- hexagonal tungsten monocarbide, uniaxially strained by +1.6% along [0001]: r2SCAN unit-cell parameter a 2.904 angstrom, unit cell dimension c 2.881 angstrom, volumetric mass density 15.45 g/cc, mean nearest-neighbour distance 2.211 angstrom, shortest bond length from W to its first coordination sphere 2.211 angstrom, distance from tungsten to the furthest atom in its first coordination sphere 2.211 angstrom [measured: unstrained WC (P-6m2): density = 15.7 g/cm³ (pore-free); unstrained WC (WC type, P-6m2): a = 2.907, c = 2.836 Å]
- TlGa₄AlSb₆ (#156): PET-OMAD-S (machine-learned potential) bulk modulus B 46 GPa
- Zr₃NiO (#63): MACE-MPA-0 (machine-learned potential) volume per atom 16.5 Å^3/atom
- cuprite dicopper oxide, under +3% shear between [110] and [001]: SOGGA lowest zone-centre optic mode frequency (negative when imaginary) 61.26 1/cm
- Zr₂S (#194), uniaxially strained by -0.75% along [0001]: r²SCAN+SOC volume per atom 20.4 Å^3/atom
- TlTaF₆ (#148): TM (remark: doubtful) hole eff. mass (directional harmonic avg.) 0.975 m₀
- Hf₃Mn₂In (#65): HISS (remark: doubtful: a missing or small moment may come from starting with too little spin, or none) volume per atom 17.8 Å^3/atom
- PtCd₅ (#189): v2-sregTM electronic density of states near the Fermi level (within about 0.2 eV) 0.290 states/eV per atom